Simulation summary

1. HCOOH* → CHOH* + O* on acac-precovered Ru(0001) (2.5 acac/nm²), 1.59 nm² cell, acac: acetylacetonate: optB88-vdW//rev-vdW-DF2 (remark: the same calculation in rev-vdW-DF2 missed its lab check on clean surfaces' barriers; any barrier to entering the layer is left out) transition-state energy referenced to the vapour-phase reactant -0.05 eV
2. reaction Mo((CH3)3CN)2(N(CH3)2)2* → Mo((CH3)3CN)(N(CH3)2)2* + (CH3)3CN* on Mo(321) precovered with 1.8 (CH3)3CN per nm², surface cell area 1.67 nm²: optB88-vdW//rev-vdW-DF2 (remark: the same calculation in rev-vdW-DF2 missed its lab check on clean surfaces' barriers) transition-state energy referenced to the vapour-phase reactant -3.32 eV
3. dissociation of adsorbed IrCl(CO)3 into adsorbed Ir(CO)3 and Cl on Si-precovered Ir(111) (7.8 Si atoms per nm²), surface cell area 1.03 nm²: RPBE//rev-vdW-DF2 (remark: the surface itself rearranges) transition-state energy referenced to the vapour-phase reactant -0.91 eV, change in transition-state energy from the clean surface, with both energies relative to the gas 0.53 eV
4. *RhCl(CO)2 → *Rh(CO)2 + *Cl on CO*-precovered Rh(211), 7.5 CO* nm⁻², surface cell area 1.07 nm²: optB88-vdW//rev-vdW-DF2 (remark: the same calculation in rev-vdW-DF2 missed its lab check on clean surfaces' barriers; any barrier to entering the layer is left out) transition-state energy referenced to the vapour-phase reactant -2.60 eV